DFT results

| formula | system | functional | remark | thermodynamic threshold energy at 0 K [eV] |
|---|---|---|---|---|
| gas-phase dissociative electron attachment e⁻ + HfCp2Cl → HfCpCl + Cp⁻ | - | B2GP-PLYP-D3(BJ)//ωB97X-D3(BJ) | not checked against measurements; a ground state's spin is unsure | 2.92 |
| the gas-phase ion-pair formation e⁻ + P(OEt)2 → P(OEt)⁻ + OEt⁺ (rearranged) + e⁻ | - | B2GP-PLYP-D3(BJ)//ωB97X-D3(BJ) | not checked against measurements | 9.26 |
| dissociative (e,2e) ionization of gas-phase Te(CF3)Cl to CF3⁺ and neutral TeCl | - | r²SCAN-D4//ωB97X-D3(BJ) | not checked against measurements | 11.05 |
| O⁻ formation from gaseous CH2FO by electron-induced ion-pair dissociation, leaving CH2F⁺ | parent molecule: fluoromethoxy radical | PBE0-D3(BJ)//ωB97X-D3(BJ) | not checked against measurements | 12.21 |